DFT results

CdHg$_5$S$_6$ (No. 157) by Stillinger-Weber (force field) => bulk modulus K 67 GPa
Ti3Mo3C4Si2 (P3m1) by PET-OMAD-S (machine-learned potential) => bulk modulus K 210 GPa
Sc$_3$AlGa$_2$N$_6$ (No. 12) by MACE-MPA-0 (machine-learned potential) => bulk modulus K 177 GPa
Hf$_2$ZrS$_4$Se$_2$ (No. 12) by r2SCAN+D3(BJ) => bulk modulus K 36 GPa